First-principles data

HSE06 gives oxygen vacancy with 2 incorporated hydrogen atoms near the interface of amorphous Al<sub>2</sub>O<sub>3</sub> on amorphous InGaZnO<sub>4</sub> (6.4 Å from interface 1 on the amorphous InGaZnO<sub>4</sub> side) (remark: one site in one model; the defect moves or rebonds away from this site; a lower structure may be missing; the passivant doesn't stay bonded at the defect; its depth differs with its charge; includes a wider rearrangement of the stack; not checked against measurements) a binding energy (positive if bound) relative to 2 separate atoms of interstitial H 4.7 Å into the amorphous InGaZnO<sub>4</sub>, Fermi level at the VBM of amorphous InGaZnO<sub>4</sub> of -1.53 eV and a binding energy (positive if bound) relative to 2 separate atoms of interstitial H 4.7 Å into the amorphous InGaZnO<sub>4</sub>, Fermi level at mid-gap of amorphous InGaZnO<sub>4</sub> of -1.53 eV.